First-principles data

r²SCAN gives a H interstitial defect in CaAu$_{4}$Cd$_{2}$ (#139) a binding energy (BE) of one additional H atom of -0.57 eV, a V(host + one H atom) − V(host) of 2.4 Å^3 and a ΔM$_{tot}$ of the cell on adding one H atom of 0.00 μB.
derived from HSE06, and from the study of doping limits (r2SCAN+rVV10, against HSE06's band edges) predicts that NaSi2N3 (Cmc21) has a separation of the n-type and p-type Fermi-level pinning energies of 4.53 eV.
r²SCAN predicts that RbLaW$_{2}$O$_{8}$ (#12) has a D$_{calc}$ of 6.77 g/cm³, an energy relative to competing phases of -25 meV atom⁻¹ and a cohesion energy of 6.38 eV per atom.
r²SCAN gives Dy$_{4}$Se$_{7}$ (#50) (remark: 4f moments left out; the magnetic order is undecided) a net spin moment of 0.04 μB/atom.
the study of a defect (r2SCAN, against HSE06's band edges) gives a S interstitial defect in Hf$_{3}$ZrO$_{8}$ (#2) a defect formation energy (DFE) with E$_{F}$ at the center of the band gap, under defect-favoring growth conditions of 4.67 eV and a formation energy of the interstitial with the Fermi level at midgap, referenced to the pure element of 4.67 eV.
r2SCAN+D4 gives Ta5Se2 (I4/mmm) a calculated band gap of 0.00 eV.
r²SCAN gives the (110) surface of Ba3YMg4 (P4/mmm) an E$_{surf}$ of 0.53 J/m^2.
r2SCAN+U gives a La$_{2}$FeGaO$_{6}$(211) slab (#14) (remark: perhaps lowered by a distortion) an E$_{surf}$ of 1.16 J/m^2.